## ordered Mg0.2Cd0.8Te [I-4m2]
r²SCANh results
average volume per atom: 35 Å3/atom